Within MACE-MPA-0 (machine-learned potential), Ca3ZrTi2O9 in P4/mmm is found to have a volume of 13 Å³/atom. In2AlP2As in Cm was studied in DFT-PBEsol, where its formation energy equals -0.3 eV/atom.